r²SCAN gives InGaZnO4 (R3m) with Nb on 6.25% of the Ga sites (7.7×10²⁰ cm⁻³) (crystal with Ga and Zn in separate layers, periodic array of neutral dopants, at the undoped r2SCAN lattice, site symmetry m, no spin-orbit coupling) (remark: not checked against measurements; another form is close in energy, and other methods may prefer it) a mean energy of the second-lowest majority-spin Nb d level in the conduction band (above the valence band edge) of 3.92 eV, a bottom of the second-lowest majority-spin Nb d level in the conduction band (above the valence band edge) of 3.59 eV, a top of the second-lowest majority-spin Nb d level in the conduction band (above the valence band edge) of 4.27 eV, a filling of the second-lowest majority-spin Nb d level in the conduction band of 0.0 % and a share on Nb of the second-lowest majority-spin Nb d level in the conduction band of 59 %.